DFT results

compound	symmetry	case	functional	result
rhombohedral Zn3Hg2S5	R3m	-1% uniaxial deformation along [11-20]	Stillinger-Weber (force field)	mean atomic volume 22 A^3/atom
triclinic Bi2Sb4O8S	P-1	-	r2SCAN meta-GGA	electron band mass 0.60 m_e